DFT results

β-silicon nitride, Pd at the Si position (Pd$_\text{Si}$), 1 of 18 replaced | MS-B86bl | total spin moment per cell 1.999 Bohr magnetons | maximum site-projected spin moment 0.790 Bohr magnetons
Sc-Au-In compound Sc$_{3}$AuIn$_{2}$ (P4/mmm), (110) face, t$_{film}$ = 9.4 Å | DFT-HSE06 (remark: doubtful: it includes the strain energy of another functional's geometry) | surface formation energy 1.09 J/m2
chalcopyrite GaAlAs$_{2}$ (110), t$_{film}$ = 6.0 Å | HISS+SOC | theoretical E$_{g}$ (direct) 1.273 eV
B5N4P (I-4), (100) surface, 12.1 Å film | r2SCAN+D4 | E$_{vac}$ − E$_{CBM}$ 4.48 eV
ScBi$_{2}$S$_{4}$Cl (010) (C2/m), t$_{film}$ = 7.8 Å | vdW-DF-cx | theoretical E$_{g}$ (direct) 1.676 eV
CrCo2 (Cmcm) | DFT-PBEsol | average volume per atom 10.2 Å³ per atom
niobium nitride (Nb$_{3}$N$_{2}$) (R$\bar{3}$c) | DFT-r2SCAN | average volume per atom 12.4 Å³ per atom
Sc4Hf3Zr3Co4 (P-1) | WC (remark: doubtful: it includes the strain energy of another functional's geometry) | enthalpy of mixing ΔH$_{mix}$ from the C2/m end members Sc$_{2}$Zr$_{3}$Co$_{2}$ and Sc$_{2}$Hf$_{3}$Co$_{2}$ 2.048 meV per atom
Na$_{3}$VO$_{3}$S (R3c) | PBEsol+DMFT | largest screened d-shell local moment in the paramagnetic phase 0.045 Bohr magnetons | maximum instantaneous local moment of a d shell 1.524 Bohr magnetons
Mo-Ru-Rh-Co compound MoRuRhCo (Pmm2) | DFT (LDA) | density of states within about 0.4 eV of the Fermi energy 0.894 states/eV per atom
Sc-Pt-Zn compound Sc$_{2}$Pt$_{5}$Zn (Pbam), (100) face, t$_{film}$ = 11.1 Å | DFT-PBEsol | density of states within about 0.2 eV of the Fermi energy 0.355 states/eV per atom
Mg-Pd-Al compound Mg$_{3}$Pd$_{12}$Al (P4/mmm), neutral Mg vacancy (V$_\text{Mg}$) (site 1 of 2), 32-atom cell, μ$_{i}$ = μ$_{i}$(pure element) | mBEEF (remark: doubtful: it includes the strain energy of another functional's geometry) | E$_{form}$ 3.31 eV
yttrium copper phosphide (YCu$_{4}$P$_{2}$) (P4$_{2}$/mnm), (001) face, t$_{film}$ = 5.6 Å | DFT-r2SCAN | workfunction 4.16 eV
Rh-Ni compound RhNi$_{3}$ (Pm$\bar{3}$m), (111) face, t$_{film}$ = 8.2 Å | rVV10 | net magnetic moment μ 0.79 μB/atom
Ru-Co compound Ru$_{2}$Co$_{3}$ (P3m1) | DFT-PBEsol | density of states within about 0.4 eV of the Fermi energy 1.089 states/eV per atom | DOS spin polarization near E$_{F}$ -18.39 % | maximum site-projected spin moment 1.683 Bohr magnetons
Cs2VF4 (I4/mmm), (100) surface, 8.5 Å film | PET-OMat-S (machine-learned potential) (remark: not the ground state) | surface formation energy 0.32 J/m2